crystal; space group; method; result
Cs2HfTe3O12; R-3m, No. 166; DFT-r2SCAN; "⟨V_Bader⟩(Cs) 34.8 Å³; ⟨V_Bader⟩(Hf) 9.8 Å³; ⟨V_Bader⟩(Te) 8.4 Å³; ⟨V_Bader⟩(O) 14.3 Å³"
LaCo2Zn3; Pmma, No. 51; DFT-r2SCAN; "⟨V_Bader⟩(La) 21.7 Å³; ⟨V_Bader⟩(Co) 15.0 Å³; ⟨V_Bader⟩(Zn) 15.9 Å³"
Cs2CeY2S6; C2/m, No. 12; r2SCAN+rVV10; "⟨V_Bader⟩(Cs) 37.5 Å³; ⟨V_Bader⟩(Ce) 18.4 Å³; ⟨V_Bader⟩(Y) 14.6 Å³; ⟨V_Bader⟩(S) 33.9 Å³"
Fe2IrPt5; Pbam; DFT-r2SCAN; "⟨V_Bader⟩(Fe) 9.4 Å³; ⟨V_Bader⟩(Ir) 15.9 Å³; ⟨V_Bader⟩(Pt) 16.3 Å³"
Pt2PdIn; P4/mmm, No. 123; DFT-r2SCAN; "⟨V_Bader⟩(Pt) 17.9 Å³; ⟨V_Bader⟩(Pd) 15.3 Å³; ⟨V_Bader⟩(In) 13.3 Å³"
Ca2Mg2Cu3; C2/m, No. 12; DFT-r2SCAN; "⟨V_Bader⟩(Ca) 18.7 Å³; ⟨V_Bader⟩(Mg) 9.6 Å³; ⟨V_Bader⟩(Cu) 32.1 Å³"
K2LiTiBr6; P21/c; r2SCAN+U+rVV10; "⟨V_Bader⟩(K) 21.2 Å³; ⟨V_Bader⟩(Li) 4.0 Å³; ⟨V_Bader⟩(Ti) 10.4 Å³; ⟨V_Bader⟩(Br) 37.3 Å³"
BaScMgPt2; I-4m2, No. 119; DFT-r2SCAN; "⟨V_Bader⟩(Ba) 26.0 Å³; ⟨V_Bader⟩(Sc) 12.4 Å³; ⟨V_Bader⟩(Mg) 6.9 Å³; ⟨V_Bader⟩(Pt) 36.1 Å³"
Cs8Au3Cl4; C2/m, No. 12; r2SCAN+rVV10; "⟨V_Bader⟩(Cs) 43.6 Å³; ⟨V_Bader⟩(Au) 50.7 Å³; ⟨V_Bader⟩(Cl) 40.9 Å³"
LaYPt10; Pmmm, No. 47; DFT-r2SCAN; "⟨V_Bader⟩(La) 19.9 Å³; ⟨V_Bader⟩(Y) 15.1 Å³; ⟨V_Bader⟩(Pt) 18.5 Å³"
FrTlMnCl4; P2_1/m, No. 11; r2SCAN+U+rVV10; "⟨V_Bader⟩(Fr) 42.5 Å³; ⟨V_Bader⟩(Tl) 30.6 Å³; ⟨V_Bader⟩(Mn) 13.2 Å³; ⟨V_Bader⟩(Cl) 33.0 Å³"
AlB2-type CaSi2; P6/mmm, No. 191; DFT-r2SCAN; "⟨V_Bader⟩(Ca) 14.0 Å³; ⟨V_Bader⟩(Si) 23.6 Å³"